Calculations on C_O near the a-HfO2/a-InGaZnO4 interface (0.9 Å from interface 1 on the amorphous InGaZnO4 side) with HSE (remark: one site in one model; one charge is only metastable; the glass itself may hold the carrier; this method missed its lab check) yield a (-1/-2) charge transition level above the VBM of amorphous InGaZnO4 of 2.81 eV. With HSE, we obtain for oxygen-vacancy–sulfur complex near the interface of an amorphous SiO2 film on amorphous InGaZnO4 (3.3 Å from interface 1 on the amorphous InGaZnO4 side) (remark: one site in one model; a metastable level; the glass itself may hold the carrier; the passivant doesn't stay bonded at the defect; includes a wider rearrangement of the stack; an unsure charge correction; this method missed its lab check) a (+5/+4) charge transition level above the VBM of amorphous InGaZnO4 of 1.92 eV. With r²SCAN, we obtain for N_O near the a-Al2O3/a-InGaZnO4 interface (site with 1 Ga, 2 In and 1 Zn neighbors in amorphous InGaZnO4, 2.7 Å away from interface 2) (remark: one site in one model; a metastable level in HSE06; the glass itself may hold the carrier; includes a wider rearrangement of the stack; the same calculation in HSE06 missed its lab check) a (+2/+1) charge transition level above the VBM of amorphous InGaZnO4 of 1.24 eV, a (+1/0) charge transition level above the VBM of amorphous InGaZnO4 of 1.48 eV and a (0/-1) charge transition level above the VBM of amorphous InGaZnO4 of 0.55 eV.